Simulation summary

compound; functional; remark; Bader charge of the Ti atom (charge +1) [e]; distance from the Ti atom to its nearest neighbour, S (charge 0) [Å]; height of the Ti atom above the sheet's outer atomic plane (charge 0) [Å]; Bader charge of the Ti atom (charge 0) [e]; distance from the Ti atom to its nearest neighbour, S (charge -1) [Å]; height of the Ti atom above the sheet's outer atomic plane (charge -1) [Å]
Ti substitutional at the S site of freestanding single-layer 1T-HfS2; HSE; "the same atoms are lower as another defect; such sites, shapes and spins missed their lab check"; 0.72; 2.46; 0.61; 0.70; 2.45; 0.63